formula	space group	system	method	remark	result
ZnMg3O4	#221	-	r²SCAN	-	scattering efficiency of the most intense Raman band 0 ×10⁻⁹ per cm per sr; Raman efficiency (total) 0 ×10⁻⁹ per cm per sr; ⟨ε∞⟩ 3.43
Li3NbO4	P2/c	-	r²SCAN	without LO-TO splitting	top zone-centre optical mode 796 1/cm
α-iron(II) sulphate	-	at 600 kelvin	r2SCAN+U	-	upper cut-off frequency enclosing 50% of the integrated spectral thermal conductivity κ(ω) 84 1/cm; upper cut-off frequency enclosing 90% of the integrated spectral thermal conductivity κ(ω) 211 1/cm
La2SiO4CN2	#14	-	r²SCAN	-	first-neighbor distance r(C–N) 1.23 Å; first-neighbor distance r(Si–O) 1.61 Å; first-neighbor distance r(La–O) 2.42 Å